compound  space group  system  functional  mean electron effective mass [electron masses]
Sn$_{3}$Zr$_{2}$S$_{2}$Se$_{8}$  P3m1  -  r²SCAN+D3(BJ)  0.54
VTl$_{2}$SCl$_{5}$  I4mm  -  BLYP  2.11
HfCl4  P2/c  +1% biaxial strain in the (001) plane  SCAN  2.65
HgRbCsTe  P-43m  -  PBEsol  0.32